Simulation summary

Mn substituting for Ga in wurtzite gallium mononitride (#186) (charge -1, spin 5/2, about C3v symmetry, nucleus: Ga with 4 N at 1.91 to 1.96 Å, 3.18 Å from the atom with the most spin, mean of 3 alike) was studied in r2SCAN on HSE06 geometries (remark: the isotropic part lacks core polarization; in a test radical the isotropic part was over 25% off the all-electron value), where its isotropic ⁶⁹Ga hyperfine coupling a equals 10.2 MHz and its axial ⁶⁹Ga hyperfine coupling b (A∥ = a + 2b) equals 0.59 MHz. Within r2SCAN-D4//ωB97X-D3(BJ), the gas-phase ion-pair formation e⁻ + ZrCl3(dmp) → ZrCl3⁻ + dmp⁺ (rearranged) + e⁻ (dmp: 3-dimethylaminopropyl) (remark: not checked against measurements; a ground state's spin is unsure) is found to have a thermochemical threshold energy at 0 K of 7.36 eV. The etch step (*N)2(*NH)Si(OH) + HF(g) → (*N)(*NH)SiF(OH) + *NH (HF breaking the Si-N back bond (to *N)) on β-Si3N4(0001) (OH: 6.0 nm⁻², NH: 6.0 nm⁻²) (1.50 nm² supercell) was studied in HSE06-D3(BJ)//r2SCAN+rVV10 (remark: not checked against measurements; the surface is metastable, as it has a lower form), where its adsorption energy before reaction (negative if bound) equals -0.47 eV, its reaction energy (from the separated reactants to the product) equals 0.05 eV and its reaction energy (from the separated reactants to the product, at the best site found) equals -0.16 eV. HfI4 adsorbed on hydroxylated m-ZrO2(-111) with 4.5 bridging OH/nm² (1.33 nm² surface unit cell) was studied in transition-state theory on HSE06-D3(BJ)//r2SCAN+rVV10 (remark: not checked against measurements; includes a rearrangement of the surface), where its Arrhenius activation energy of molecular desorption (250 °C) equals 4.03 eV, its log10 of the rate constant of molecular desorption in s⁻¹ (150 °C) equals -30.2, its log10 of the rate constant of molecular desorption in s⁻¹ (250 °C) equals -21.0, its log10 of the rate constant of molecular desorption in s⁻¹ (350 °C) equals -14.8 and its log10 of the rate constant of molecular desorption in s⁻¹ (450 °C) equals -10.3. Within r2SCAN with a full core hole, an O atom (neighbours Ga at 1.87 Å (which has 4 O), Ga at 1.88 Å (4 O), Zn at 2.16 Å (5 O); 1.51 Å from the defect) at an O vacancy (charge +2; the missing O was bonded to 2 In, 1 Ga and 1 Zn; nearest metals Zn at 1.9 Å, Ga at 2.0 Å, In at 2.4 Å, In at 2.6 Å and Ga at 3.3 Å) in a-InGaZnO (In:Ga:Zn = 2:1:2) (smeared by 1 eV, energy axis anchored to the peak position measured for ZnO) (remark: not checked against measurements; a learned potential made the glass) is found to have a peak cross-section of the O K-edge absorption (1st of 3 peaks) of 1.30 Mb, a peak cross-section of the O K-edge absorption (2nd of 3 peaks) of 0.56 Mb and a peak cross-section of the O K-edge absorption (3rd of 3 peaks) of 0.56 Mb. Within ωB97X-D3(BJ), gaseous TaF5(py)⁺ (doublet, cation of: pentafluoro(pyridine)tantalum) is found to have a largest F-Ta-N angle of 180 degrees. the elementary step AlClF2* → AlF2* + Cl* at the Al/Ir-terminated (110) surface of IrAl was studied in optB88-vdW//rev-vdW-DF2 (remark: this method puts whole depositions too far uphill), where its reaction energy (each species adsorbed separately) equals 0.19 eV. Within LDA on r2SCAN+rVV10 geometries, V_O point defect at the 180° DW on (100) in o-Hf0.5Zr0.5O2 (Pca2_1) (tetragonal pattern maintained, in-register polar layers, cation planes alternating along the c axis, defect charge 0, position (0.25, 0.75, 0.25) in nonpolar parent coordinates, O site with CN = 3, DW area per defect 51 Å²) (remark: not checked against measurements) is found to have a size of its energy difference between the two domains of 0.008 eV. Within RPBE//rev-vdW-DF2, incoming H atom adsorbed on Ir(111) with 15.5 Si per nm² already on the surface (1.61 nm² surface supercell) (remark: the same calculation in rev-vdW-DF2 missed its lab check on clean surfaces; the clean surface's cell may differ in width) is found to have a change in adsorption energy from the clean surface (positive if weaker) of 0.47 eV. Within r2SCAN on HSE06 geometries, C on N's site next to interstitial H in wurtzite AlN (P63mc) (charge +1, spin 1/2, about Cs symmetry) is found to have a net spin on all the Al atoms of 0.07 electrons, a net spin on all the C atoms of 0.53 electrons, a net spin on all the H atoms of 0.05 electrons and a net spin on all the N atoms of 0.34 electrons. Within HSE06 hybrid DFT, Pt on Zn's site in wurtzite ZnO (P63mc) (charge +1, spin 1/2, about Cs symmetry, nucleus: O with 4 Zn at 1.98 to 1.99 Å, 3.4 Å from the atom with the most spin) is found to have a principal ¹⁷O hyperfine value (smallest in size) of -9.05 MHz, a principal ¹⁷O hyperfine value (middle in size) of -9.07 MHz, a principal ¹⁷O hyperfine value (largest in size) of -16.2 MHz and a core-polarization part of the isotropic ¹⁷O hyperfine coupling of 1.68 MHz. polar orthorhombic (Pca21) HfO2 with Ba on 3.12% of the cation sites and compensating vacancies on 1.56% of the O sites (ε_biax = -3%, (001) film, one Hf31BaO63 SQS, monodomain, axes: 1 long, 3 along P (P = 0 in fluorite)) was studied in r2SCAN meta-GGA (remark: not checked against measurements), where its elastic constant C44 equals 100 GPa, its elastic constant C55 equals 103 GPa and its elastic constant C66 equals 148 GPa. Within RPBE + harmonic transition-state theory on rescaled r2SCAN geometries and vibrations, migration of the B interstitial in Ti (titanium) (#194) (direction of minimum diffusion coefficient: [001]) (remark: the same calculation in r2SCAN missed its lab check on diffusivities) is found to have a log10 of the diffusivity in m²/s (100 °C) of -24.1, a log10 of the diffusivity in m²/s (400 °C) of -15.9, a log10 of the diffusivity in m²/s (800 °C) of -12.0, an activation energy of diffusion (Arrhenius slope at 400 °C) of 1.38 eV and a log10 of the diffusion prefactor D0 in m²/s (400 °C) of -5.5. the unimolecular decomposition of RhH(OAc)2(g) to Rh(OAc)2(g) and H(g) was studied in r2SCAN-D4//ωB97X-D3(BJ) (remark: not checked against measurements), where its bond dissociation energy at 0 K equals 2.69 eV. gaseous Hf(NHMe)(OMe)3 (name: trimethoxo(methylamido)hafnium) was studied in PBE0-D3(BJ)//ωB97X-D3(BJ) (remark: not checked against measurements), where its vertical ionization energy equals 7.98 eV and its adiabatic ionization energy equals 7.50 eV. Within r2SCAN + Landauer transport, Si substituting for Co at the Σ5 (310)[001] symmetric tilt grain boundary in fluorite CoSi2 (1.12 solute atoms per nm²) (remark: this method missed its lab check on pure metals' clean boundaries; a lower structure may exist; may not be converged) is found to have a specific resistance added to the clean boundary's of 0.34 fΩ m², a specific resistance of 2.70 fΩ m², a mean electron reflection probability of 68.2 % and a Landauer conductance per area of 0.2531 ×10¹⁵ S/m². the reaction [WO2(OH)2(H2O)2] + H3PO4 ⇌ [WO2(H2PO4)(OH)(H2O)2] + H2O in aqueous solution (ligand, in any protonation state: phosphate) was studied in PBE0-D3(BJ)/SMD//B3LYP-D4 with no outer waters (remark: not checked against measurements, and ωB97M-V/SMD's mean absolute error on binding constants is 8.1 log units), where its log10 of the equilibrium constant at 25 °C equals 2.9. Within PBE0-D3(BJ)//ωB97X-D3(BJ), the gas-phase dissociative electron attachment e⁻ + GaFCl2 → GaFCl + Cl⁻ (remark: not checked against measurements) is found to have a thermochemical threshold energy at 0 K of 0.53 eV. Within transition-state theory on rev-vdW-DF2//r2SCAN+rVV10, isopropoxodimethylaluminium adsorbed on a full inhibitor layer of acetylacetone (enol) (bound by Hacac → C5H7O2* + ½ H2; 2.7 per nm²) on clean (111) facet of Cu (surface cell area 1.48 nm², p = 10 Pa) (remark: not checked against measurements; the inhibitors move aside, over an unknown barrier; with estimated vibrations) is found to have a log10 of the equilibrium fractional coverage by the intact molecule, ignoring reactions (250 °C) of -2.6. Within r2SCAN ΔSCF on r2SCAN+rVV10 geometries, a surface Al atom (bonded to 5 O, and to F of the adsorbate; 1.3 Å below the adsorbate-free surface's top heavy atom; one of 2 alike) beside reacted SnF4 (split into F3HOSn (with OH from the slab, on O) and F (on Al)) on hydroxylated α-Al2O3(0001) surface with 15.3 bridging OH groups per nm² (surface coverage 0.73 nm⁻²) (remark: its lab check passed, but had no case like this; its calibration, in a metal, may not carry over; other products may be lower) is found to have a core-level Al 2p3/2 binding energy (from the vacuum level of the adsorbate-free surface, calibrated to one measured line) of 77.96 eV. Within r2SCAN meta-GGA, cerium-doped ZrO2 in the polar Pca2_1 phase, Ce on 6.25% of cation sites ((001) layer under equibiaxial strain of 0%, one Zr30Ce2O64 special quasi-random cell, domain-wall-free switching through Pbcm with oxygen displaced across the cation layers) (remark: not checked against measurements) is found to have a switching barrier of 145.5 meV per formula unit, an energy of the reversed state relative to the start, with the dopants left in place of -0.1 meV per formula unit and a spontaneous polarization (half the charge switched along c) of 69.8 μC/cm². A Zn atom (neighbours O at 1.94, 1.94 and 1.95 Å; H at 1.64 Å; nearest metal Zn at 2.97 Å; 1.64 Å from the defect) at interstitial H (charge -1; as H on metal; nearest metals Zn at 1.6 Å, Zn at 1.7 Å, Zn at 2.4 Å, Zn at 2.6 Å and Zn at 3.1 Å) in amorphous In-Zn oxide (In:Zn = 1:5) was studied in HSE06 ΔSCF on r2SCAN geometries (remark: not checked against measurements; a learned potential made the glass; usually not the lowest form at this charge; without the cell's charged background, about 0.2 eV higher per unit of positive charge), where its core-level Zn 2p binding-energy shift (relative to its element's mean in the defect-free film) equals 0.05 eV. Within r2SCAN meta-GGA, the bound Cl–vacancy pair, with the vacancy on the Ta site, in Ta2N (tantalum heminitride) (#162) (Cl coordination: 5 Ta + 4 N, incl. E_f of the Ta vacancy, μ_Cl from Cl2(g), μ_Ta from elemental Ta) (remark: not checked against measurements) is found to have a solution energy (without zero-point energy) of 3.00 eV and a solution energy (with zero-point energy) of 3.03 eV. Within PBEsol on r2SCAN geometries, the γ-line for a rigid shift of 1/2[110] on the (001) plane of PbS (lead monosulfide) (#225) (d = 2.99 Å between the atomic planes on either side of the cut) (remark: not checked against measurements) is found to have a unstable stacking fault energy (relaxed only along the normal) of 308 mJ/m².